Computed values

formula  symmetry  method  mean distance d_avg of the 4 nearest atoms from the Sn site [Å]
monoclinic SiSn  Cm  r²SCAN  2.694
monoclinic GeIn2O7Sn  Cm  PBE  1.990
monoclinic Ag2SnTe3 (silver tin telluride)  Cc  PBEsol  2.812
monoclinic GeN4Sn2  Pm  PBE  2.056